1. VNiP (F-43m), +3.6% shear strain between [001] and [110]: GGA-PBE total magnetic moment per atom 0.59 Bohr magnetons per atom